Cl2 Po1 Te1 (C2/m) | DFT (LDA) | bulk modulus B 27 GPa
N4 Nb1 V1 Zr2 (P3m1) | MACE-MPA-0 (machine-learned potential) | bulk modulus B 253 GPa
ordered Ga0.2Al0.8P0.4As0.6 (I-4m2) | PET-OMat-S (machine-learned potential) | bulk modulus B 71 GPa
In2Ga5As7 (R3m) | DFT-PBEsol | bulk modulus B 64 GPa
Al3 As3 Bi1 In1 (Pm) | PET-MAD-S 1.6 (machine-learned potential) | bulk modulus B 58 GPa
quaternary Heusler CrFeCoGa | DFT-PBEsol (remark: doubtful) | bulk modulus B 191 GPa
ordered Mg0.2Zn0.8O (C2/m) | rigid-ion Morse (force field) | bulk modulus B 186 GPa
Li2ZnGeTe4 (I-42m) | DFT-PBEsol | bulk modulus B 31 GPa
Hf2Pt2TlSb (I-42d) | DFT-PBEsol | bulk modulus B 148 GPa
Co1 Fe1 Si1 Ta1 (F-43m) | BEEF-vdW | bulk modulus B 230 GPa
ordered HfIn0.5Al0.5 (I-4m2) | MACE-MPA-0 (machine-learned potential) | bulk modulus B 109 GPa
ordered Sr0.5Ca0.5RuSi0.25Ge0.75 (I4mm) | DFT-PBEsol | bulk modulus B 58 GPa